Calculated properties

r²SCAN predicts that tetragonal Sr2RhPt3Si4 (space group P-4m2) has a cell volume per atom of 18 Å³/atom.

rigid-ion Morse (force field) gives Sc2MnZrO6 (space group R3) a cell volume per atom of 12 Å³/atom.

GGA-PBEsol predicts that tetragonal ScCu2Zn (space group P4/mmm) (P4/mmm site ordering, fraction of unlike pairs = 67%) has a cell volume per atom of 15 Å³/atom.

PET-OMat-S (machine-learned potential) gives tetragonal CrAu2 (space group I4/mmm) a cell volume per atom of 17 Å³/atom.

Stillinger-Weber (force field) predicts that monoclinic ZnCdHg3S2Te3 (space group Pm) (biaxially strained by -0.5% in the (001) plane) has a cell volume per atom of 28 Å³/atom.

GFN1-xTB (tight binding) gives monoclinic In3PAs2 (space group Pm) (Pm site ordering, fraction of unlike pairs = 50%) a cell volume per atom of 28 Å³/atom.

r²SCAN predicts that orthorhombic Ni5B2 (space group Cmmm) (FM state) has a cell volume per atom of 9 Å³/atom.

r²SCAN gives orthorhombic Co4Ni (space group Immm) (biaxially strained by +0.8% in the (100) plane) a cell volume per atom of 11 Å³/atom.